Computed values

1. SiO<sub>2</sub> (amorphous, 4.1 surface OH per nm²), Si atom (in C3H8ClOSi; bonded to O, C and Cl, and to O of the surface) of the adsorbed product of the step O-Si(nPr)Cl2* + H2O → O-Si(nPr)Cl(OH)* + HCl (earlier: Si(nPr)Cl3 binds at O-H and loses Cl as HCl), adsorbate coverage of 0.69 per nm²: HSE06 ΔSCF on r2SCAN+rVV10 geometries (remark: its lab check passed, but had no case like this; one small patch, and a learned potential made the glass; the surface is metastable, as it has a lower form; the product may have lower forms) BE(Si 2p3/2) relative to E<sub>vac</sub> of the surface prior to adsorption (single-line experimental calibration) 108.14 eV, XPS chemical shift of Si 2p3/2 from the substrate component -0.77 eV
2. *AlHCl<sub>2</sub> → *AlHCl + *Cl over Cu(111): harmonic transition-state theory on r2SCAN+rVV10//rev-vdW-DF2 (remark: the same calculation in rev-vdW-DF2 missed its lab check on barriers) log₁₀ of the forward rate constant k<sub>f</sub> (s⁻¹) at 200 °C 9.6, log₁₀ of the forward rate constant k<sub>f</sub> (s⁻¹) at 300 °C 10.1, log₁₀ of the forward rate constant k<sub>f</sub> (s⁻¹) at 400 °C 10.5, 300 °C reverse rate constant per site at unit coverages, log10(k/s⁻¹) 11.7, log10 of the reactive sticking coefficient at 300 °C 0.0
3. Al<sub>2</sub>O<sub>3</sub>/Al<sub>0.25</sub>Ga<sub>0.75</sub>N(0001), Al atom (bonded to 2 O at 1.80 to 1.87 Å and 2 N at 1.88 to 1.90 Å; 1.9 Å from the defect's centre; 0.8 Å into the Al0.25Ga0.75N from the interface at the Ga face (0001) of Al0.25Ga0.75N) at an N vacancy (charge +1; 1.5 Å into the Al0.25Ga0.75N from the interface at the Ga face (0001) of Al0.25Ga0.75N) in a stack: hybrid DFT (HSE06) (remark: one small model of the interface; the glass has partly ordered; includes a wider rearrangement of the stack; atoms move off their sites) ground-state IAO charge of Al 1.20 e
4. Ni(CO)<sub>4</sub> adsorbed on the mixed aluminum/nickel-terminated (110) face of NiAl already covered with 6.4 CO species per square nanometer, periodic surface cell of 0.94 square nanometres: RPBE//rev-vdW-DF2 (remark: the same calculation in rev-vdW-DF2 missed its lab check on clean surfaces; it binds differently on the clean surface) weakening of adsorption relative to the clean surface (positive if weaker) -0.33 eV
5. amorphous In-Ga-Zn oxide (In:Ga:Zn = 3:1:2), O atom (bonded to 2 In and 1 Ga; 3.98 Å from the defect) at interstitial H (charge -1; as a hydroxyl; nearest metals Zn at 2.3 Å, Ga at 2.4 Å, Zn at 2.7 Å, In at 2.8 Å and Ga at 2.8 Å): DFT (r2SCAN) (remark: not checked against measurements; a learned potential made the glass; it may ionize in a larger cell; metals trap two of the electrons, and in HSE06 such forms are almost never as stable as charge +1; includes a lasting rearrangement of the glass; without the cell's charged background, about 0.2 eV higher per unit of positive charge; with the core hole its sign may differ) initial-state oxygen 1s core-electron binding energy minus its mean value in the film without defects -0.59 eV, O 1s binding energy shift without final-state effects, relative to the same atom in the absence of the defect -0.19 eV
6. scission of AlH<sub>2</sub>Br* into AlHBr* and H* on γ-TiAl(110) terminated by Al: harmonic transition-state theory on rev-vdW-DF2 (remark: this method missed its lab check on barriers; a bond is so stretched that an adsorbate may be little more than its pieces) log₁₀ of the forward rate constant k<sub>f</sub> (s⁻¹) at 200 °C 11.6, log₁₀ of the forward rate constant k<sub>f</sub> (s⁻¹) at 300 °C 11.8, log₁₀ of the forward rate constant k<sub>f</sub> (s⁻¹) at 400 °C 11.9
7. gas-phase reaction Ru(EtCp)(dmpd) + HF → Ru(dmpd)F + EtCpH, dmpd: 2,4-dimethylpentadienyl: transition-state theory on PBE0-D3(BJ) (remark: not checked against measurements; the saddle lies below the separated products; the barrier from the reactants' complex may be much higher) log10 of the pseudo-first-order rate constant in s⁻¹ at 100 Pa of co-reactant and 200 °C -12.7, log10 of the pseudo-first-order rate constant in s⁻¹ at 100 Pa of co-reactant and 300 °C -9.4, log10 of the pseudo-first-order rate constant in s⁻¹ at 100 Pa of co-reactant and 400 °C -7.6
8. the gas-phase dissociative ionization e⁻ + phenol → OPh + H⁺ + 2 e⁻: CCSD(T)//ωB97X-D3(BJ) 0 K thermochemical threshold energy 17.33 eV
9. reaction MeCpH* → (MeCp)* + H* on Pt(111), MeCpH: 1-methylcyclopentadiene: r2SCAN+rVV10//rev-vdW-DF2 (remark: not checked against measurements) reaction energy for separately adsorbed reactants and products -0.29 eV
10. amorphous ternary oxide containing indium and gallium in a mole ratio of 3 to 1, Ga atom (bonded to 4 O; 3.83 Å from the defect) at interstitial H (charge +1; as a hydroxyl; nearest metals In at 2.6 Å, In at 2.6 Å, Ga at 2.8 Å, In at 2.8 Å and In at 3.2 Å): DFT (r2SCAN) (remark: not checked against measurements; a learned potential made the glass; includes a lasting rearrangement of the glass; without the cell's charged background, about 0.2 eV higher per unit of positive charge; with the core hole its sign may differ) initial-state gallium 1s core-electron binding energy minus its mean value in the film without defects -0.44 eV, Ga 1s binding energy shift without final-state effects, relative to the same atom in the absence of the defect 0.08 eV
11. gas-phase reaction CoCp(CO)2 + SiCl(OSiH3)3 → CoCl(CO)2 + Si(OSiH3)3(cyclo[CHCHCHCHCH]), second reactant: a molecular model of a chloride; surface modeled: silica: ωB97X-D3(BJ) entropy change from separated reactants to the transition state on the singlet potential energy surface at 298 K and 1 bar -255.9 J/(mol K), ZPE contribution to ΔH‡ relative to the separated reactants on the singlet surface 3.9 kJ mol⁻¹
12. gaseous AuMe3(C2H4): ωB97M-V//PBE0-D3(BJ) ground-state spin multiplicity 1
13. gas-phase dissociative electron attachment e⁻ + CuCp(thf) → Cu(thf) + Cp⁻, thf: tetrahydrofuran: ωB97M-V//ωB97X-D3(BJ) (remark: not checked against measurements) 0 K thermochemical threshold energy 1.35 eV
14. one Ga atom on free-standing pristine monolayer 1H-WS2, where it lands, in a periodic sheet of 81 atoms: r2SCAN+rVV10 (remark: the spin state depends on the k-mesh) E<sub>HOMO</sub> vs. vacuum level on the side with the atom -3.73 eV, bottom empty electronic level, measured from the vacuum level on the side where the atom sits -3.66 eV
15. alpha-Al2O3 (R-3c), As on Al's site, charge +1, spin 1/2, about C3 symmetry, nucleus: O with 3 Al at 1.89 to 2.02 Å and 1 As at 2.00 Å, 2.0 Å from the atom with the most spin, mean of 3 alike: PBEsol on HSE06 geometries (remark: this charge is never the stable one; the sign means little, as η is near 1) ¹⁷O quadrupolar coupling constant C<sub>Q</sub> 2.96 MHz
16. reaction Ti(CH3NCH2)(N(CH3)2)2(Cp)* → Ti(N(CH3)2)2(Cp)* + CH3NCH2* on Si-terminated C54-TiSi2(111): optB88-vdW//rev-vdW-DF2 (remark: the same calculation in rev-vdW-DF2 missed its lab check) E<sub>TS</sub> − E<sub>IS</sub>, with the adsorbed reactant as initial state 1.59 eV
17. amorphous phase of In-Ga-Zn-O with 2:1:1 cation stoichiometry, O atom (bonded to 1 In, 1 Ga and 2 Zn at 1.87 to 2.18 Å), quenched structure 1, no defects: HSE06 on r2SCAN geometries (remark: such values missed their lab check; a learned potential made the glass) ¹⁷O QCC (C_Q) -2.01 MHz
18. *AlHCl → *AlH + *Cl over Co(0001): optB88-vdW//rev-vdW-DF2 (remark: the same calculation in rev-vdW-DF2 missed its lab check; the saddle is mainly another motion than the bond's breaking) E<sub>TS</sub> − E<sub>IS</sub>, with the adsorbed reactant as initial state 0.01 eV
19. amorphous phase of In-Ga-Zn-O with 4:1:1 cation stoichiometry, In atom (bonded to 6 O; to 5 O without the defect; 2.70 Å from the defect) at interstitial H (charge +1; as a hydroxyl; nearest metals In at 2.7 Å, In at 2.8 Å, In at 2.9 Å, In at 3.0 Å and In at 3.1 Å): DFT (r2SCAN) (remark: not checked against measurements; a learned potential made the glass; includes a lasting rearrangement of the glass; without the cell's charged background, about 0.2 eV higher per unit of positive charge; with the core hole its sign may differ) initial-state indium 1s core-electron binding energy minus its mean value in the film without defects 0.22 eV, In 1s binding energy shift without final-state effects, relative to the same atom in the absence of the defect -0.12 eV
20. an extra Be atom in amorphous Si3N4, mean over cells' lowest sites: DFT (r2SCAN) (remark: not checked against measurements; a learned potential made the glass; the guest binds to a flaw of the glass in some cells) (2+/0) CTL above the VBM 1.54 eV
21. ZrSi2 (Cmcm), randomly placed Si vacancies, 11.8 per 100 lattice sites, or 18% of the Si sites: DFT-PBEsol DOS at E<sub>F</sub> 0.44 states/(eV atom)
22. amorphous phase of In-Ga-Zn-O with 1:1:2 cation stoichiometry, Zn atom (bonded to 4 O; 3.30 Å from the defect) at an O vacancy holding one H (charge -1; as H on metal; the missing O was bonded to 2 In and 2 Zn; nearest metals In at 1.7 Å, Zn at 1.9 Å, Zn at 2.0 Å, Zn at 2.6 Å and Zn at 3.3 Å): HSE06 on r2SCAN geometries (remark: such values missed their lab check; a learned potential made the glass; it may ionize in a larger cell; metals trap two of the electrons, and in HSE06 such forms are almost never as stable as charge +1; includes a lasting rearrangement of the glass) C_Q (e²qQ/h) of ⁶⁷Zn -9.3 MHz
23. a-Si<sub>4</sub>O<sub>5</sub>N<sub>2</sub>, one Ar atom, TS geometry, bottleneck site of one supercell, within a ring formed by 7 Si, 3 N and 4 O atoms, centred 2.16 Å from the closest atom of the undistorted network, shortest contact Ar···O = 2.50 Å: r2SCAN+rVV10 (remark: a learned potential made the glass) highest harmonic normal-mode frequency of the gas species with the glass network fixed 320 cm⁻¹, 2nd highest harmonic eigenfrequency of the guest with the glass immobilised 200 cm⁻¹
24. silicon carbide (F-43m, No. 216), under (111)[11-2] shear, all other stress components relaxed: DFT-PBEsol (remark: the same calculation in r2SCAN missed its lab check; another distortion may set in much earlier) τ<sub>ideal</sub> (true shear stress, first peak) 26.3 GPa
25. amorphous Ga<sub>2</sub>O<sub>3</sub>, Ga atom (bonded to 5 O at 1.90 to 2.01 Å) (the higher in coupling of 2 such), quenched structure 4, no defects: DFT (r2SCAN) (remark: such values missed their lab check; a learned potential made the glass) ⁷¹Ga NMR quadrupolar coupling parameter C_Q 24.5 MHz, asymmetry parameter of the nuclear quadrupole interaction 0.59
26. gas-phase dissociative ionization e⁻ + CH2FCHF → CHF=CHF + H⁺ + 2 e⁻, parent molecule: 1,2-difluoroethyl radical: B2GP-PLYP-D3(BJ)//ωB97X-D3(BJ) (remark: not checked against measurements) 0 K thermochemical threshold energy 15.20 eV
27. isolated neutral Cr–Xe atom pair, pair energy minus the sum of the isolated-atom energies, lowest state found: scalar-relativistic Hartree-Fock (remark: not checked against measurements) interaction energy at a separation of 1.3 Å 59.64 eV, interaction energy at a separation of 1.4 Å 41.88 eV, interaction energy at a separation of 1.5 Å 29.85 eV, interaction energy at a separation of 1.6 Å 21.18 eV, interaction energy at a separation of 1.8 Å 10.72 eV, interaction energy at a separation of 2 Å 5.481 eV
28. HfF4(100) with one added HfF4 unit, reaction Hf* + 4 F* + Sn(acac)2(g) → HfF3(acac)(g) + SnF(acac)(g) at the added Hf atom (originally bonded to 6 F), 1.52 nm² cell: rev-vdW-DF2//r2SCAN+rVV10 (remark: r2SCAN+rVV10 missed its lab check on which materials etch) total reaction energy per atom removed 0.95 eV
29. ruthenium atom replacing rhodium at the Σ3 [1-10](112) symmetric tilt grain boundary in RhAl of CsCl type, Rh-site substitution at the site of greatest compression, GB area per solute 0.87 nm²: DFT (r2SCAN) (remark: not checked against measurements) impurity segregation energy with respect to a substitutional lattice site in bulk RhAl (negative if bound) 0.16 eV
30. titanium nitride (Fm-3m, No. 225), [211] tensile deformation with full transverse and shear relaxation: RPBE (remark: not checked against measurements) engineering tensile strain at peak stress 15 %
31. p(2×1)-O/Mo(110) (0.5 ML, threefold hollow), surface O atom (bonded to 3 Mo, and to Si of the adsorbate; 0.3 Å above the adsorbate-free surface's top heavy atom) beside reacted SiH4 (split into SiH3 (on O) and H (on Mo)), adsorbate coverage of 0.89 per nm²: PBEsol ΔSCF on r2SCAN+rVV10 geometries (remark: its lab check passed, but had no case like this; other products may be lower) O 1s binding energy (referenced to the Fermi level, calibrated to one measured line) 531.84 eV
32. the reaction Ru(tmm)(CO)* → Ru(tmm)* + CO* on Ru(10-11), tmm: trimethylenemethane: harmonic transition-state theory on r2SCAN+rVV10//rev-vdW-DF2 (remark: the same calculation in rev-vdW-DF2 missed its lab check on barriers) log₁₀ of the forward rate constant k<sub>f</sub> (s⁻¹) at 200 °C 10.5, log₁₀ of the forward rate constant k<sub>f</sub> (s⁻¹) at 300 °C 10.9, log₁₀ of the forward rate constant k<sub>f</sub> (s⁻¹) at 400 °C 11.2, 300 °C reverse rate constant per site at unit coverages, log10(k/s⁻¹) 9.5